Calculated properties

Q: What does DFT (r2SCAN) give for the (311) BaSrNdSbO6 surface (space group #216)?
A: The E_surf is 1.31 J/m2.

Q: What does DFT (r2SCAN) give for the (110) cubic strontium titanate surface (remark: may be polar)?
A: The E_surf is 3.70 J/m2.

Q: What does DFT (r2SCAN) give for RaSi4O9 (space group #150)?
A: The bulk modulus is 121 GPa.

Task: estimate the DFT (r2SCAN) result for the (201) Ta2V3C4 surface (space group #12).
Answer: E_surf 2.20 J/m2